Simulation summary

hybrid DFT (HSE06) predicts that GeTe (germanium telluride) (P2$_{1}$3) (carriers: holes) has a hole mass in HSE06, in the lightest direction of 0.17 mₑ, a hole mass in HSE06, in the heaviest direction of 0.17 mₑ, an assured density-of-states mass of the holes in HSE06 of 0.75 mₑ, a complexity factor of the holes in HSE06 of 28.2, an assured complexity factor of the holes in HSE06 of 4.6 and a least vertical distance from the holes' band to the next, near its edge, in HSE06 of 0.01 eV.
DFT (r2SCAN) predicts that MgScCrS$_{4}$ (magnesium scandium chromium sulfide) (Imma) has a depth of absorption at 30.4 nm by TDDFT of 37.2 nm, a depth of absorption at 58.4 nm by TDDFT of 14.9 nm, a reflectance at 30.4 nm by TDDFT of 0.24 %, a reflectance at 58.4 nm by TDDFT of 10.9 % and a depth of absorption at 30.4 nm over that at 58.4 nm of 2.5.